Q: What does rev-vdW-DF2//r²SCAN+rVV10 give for the reaction CoH* + Cl* → Co vacancy + CoHCl(g) at a top Co atom (originally bonded to 5 Cl) on CoCl₂(10-14) facet (1.49 nm^2 surface supercell) (remark: not checked against measurements; a structure isn't fully relaxed; another spin state is close in energy; its electronic state is in doubt)?
A: The energy change on desorption of the etch product is 2.21 eV.